DFT results

According to r²SCAN+rVV10, tetragonal Pd4Se (001) on top of tetragonal CaWO4 (001) (remark: this method failed a lab check: work of separation) has a work of separation of 0.939 J m-2. At the r²SCAN with HSE06 band edges level, Ti5Ge3 on GaAs(001) (remark: this method failed a lab check: a barrier's change between two contacts on one III–V crystal; this method failed a lab check: a barrier's change between two nitrides or other such compounds on Si or Ge) shows an n-SBH of 0.704 eV and a p-SBH of 0.521 eV. At the r²SCAN+rVV10 with HSE06 band edges level, trigonal ZrSe2 (0001) grown on trigonal SiO2 (01-11) shows a band offset VBM(ZrSe2) − VBM(SiO2) of 3.75 eV and a band offset CBM(ZrSe2) − CBM(SiO2) of -3.27 eV. At the a dielectric-dependent hybrid + spin-orbit coupling level, the Ca0.5Pb0.5Zr0.75Hf0.25O3/SrTi0.75Ge0.25O3 interface, (001) orientation, at the in-plane lattice constant of Ba0.5Pb0.5TiO3 (remark: this method failed a lab check: barrier for electrons) shows a band offset CBM(SrTi0.75Ge0.25O3) − CBM(Ca0.5Pb0.5Zr0.75Hf0.25O3) of -1.70 eV. According to r²SCAN+rVV10, cubic Au (100) on top of tetragonal Ca4Bi2O (001) has a closest atomic contact across the interface of 2.74 angstrom and a dipole potential step across the interface of 1.87 eV. At the r²SCAN+rVV10 level, P-62m Pt2Ge(10-11) on Im-3m W(110), fit 2 shows a work of separation of 4.33 J m-2, a closest atomic contact across the interface of 2.57 angstrom and a Φ(Pt2Ge) − Φ(W) of 0.0904 eV. At the r²SCAN+rVV10 with HSE06 band edges level, Fm-3m Ir2P(100) on Pm-3m RbCaF3(100) (remark: this method failed a lab check: a barrier's change between two metals on one substrate) shows an n-SBH of 2.68 eV and a p-SBH of 6.03 eV. At the r²SCAN+rVV10 level, cubic SrZrO3 (110) on top of cubic Cu2O (110) shows a closest atomic contact across the interface of 1.79 angstrom. According to r²SCAN+rVV10 with HSE06 band edges, R-3m CuAlO2(01-12) on Pn-3m Cu2O(110) has a band offset VBM(CuAlO2) − VBM(Cu2O) of -0.545 eV and a band offset CBM(CuAlO2) − CBM(Cu2O) of 1.00 eV. According to r²SCAN+rVV10 with HSE06 band edges, cubic ThRh3 (100) deposited on cubic CsBr (100), coincidence cell 3 (remark: this method failed a lab check: a barrier's change between two metals on one substrate) has an n-SBH of 2.16 eV and a p-SBH of 3.41 eV. According to r²SCAN, Na on InAlP2(001) has a specific interface energy γi of -0.391 J m-2. According to r²SCAN+rVV10, Fd-3m Gd2Ti2O7(100) on Ia-3 Lu2O3(100) has a work of separation of 1.41 J m-2, a closest atomic contact across the interface of 1.89 angstrom and a dipole potential step across the interface of -0.0880 eV. According to r²SCAN+rVV10, cubic CoSi (100) on top of TiO2 (100) (P42/mnm) (remark: this method failed a lab check: work of separation) has a work of separation of 0.933 J m-2. According to r²SCAN+rVV10, cubic PbSe (100) on top of cubic RbH (100) has a work of separation of 0.473 J m-2, a closest atomic contact across the interface of 2.94 angstrom and a dipole potential step across the interface of 2.17 eV. According to r²SCAN+rVV10, trigonal Mg3Sb2 (0001) on top of trigonal Pd3P2S8 (0001) has a work of separation of 0.209 J m-2, a closest atomic contact across the interface of 2.57 angstrom and a dipole potential step across the interface of -1.36 eV. According to r²SCAN+rVV10, Pm-3m RbCaF3(110) on Fdd2 Au2O3(010) has a work of separation of 1.53 J m-2, a closest atomic contact across the interface of 2.03 angstrom and a dipole potential step across the interface of -0.899 eV.